ωB97M-V//r2SCAN+rVV10 run on methylated a-SiO2 slab modeling SiOCH, bearing 2.8 Si-CH3 groups and 1.4 OH groups per nm², (2,4-dimethylpentadienyl)(ethylcyclopentadienyl)ruthenium adsorbed, 1.45 nm² supercell (remark: not checked against measurements; one patch of a glass that a learned potential made; the slab may have a lower form) finished: adsorption energy of the intact molecule, negative when bound = -1.09 eV
PBE0-D3(BJ)//ωB97X-D3(BJ) run on gas-phase dissociation SiH(NsBu2) → Si(NsBu2) + H (remark: not checked against measurements) finished: dissociation energy at 0 K = 3.07 eV
DFT-PBEsol run on (Mg, Zr) co-doped layered hexagonal GaN with 12.5% Mg and 12.5% Zr on the cation sites, layers held flat, cell and ions relaxed to zero stress, single Ga36Mg6Zr6N48 SQS cell (remark: not checked against measurements) finished: unit-cell parameter a = 3.401 Å, cell length c = 4.640 Å
HSE06 on r2SCAN geometries run on amorphous InGaZnO4 of low density (4.75 g/cm³), In atom (neighbours O at 2.09, 2.18, 2.19, 2.34, 2.34 and 2.40 Å; nearest metal Ga at 2.99 Å; 5.04 Å from the defect) at an O vacancy (charge +1; the missing O was bonded to 2 In and 1 Zn; nearest metals In at 2.1 Å, Zn at 2.5 Å, In at 2.5 Å, Ga at 3.1 Å and Ga at 3.6 Å) (remark: not checked against measurements; a learned potential made the glass; this method's Ga and In couplings were 30 to 70% too small in two measured radicals; the isotropic part lacks core polarization; this form is never the stable one in HSE06) finished: a_iso(¹¹⁵In) = 241 MHz, ¹¹⁵In hyperfine coupling tensor principal component (smallest in magnitude) = 233 MHz, second-strongest principal hyperfine coupling to the indium-115 nucleus = 234 MHz, ¹¹⁵In HFCC (largest-magnitude principal component) = 255 MHz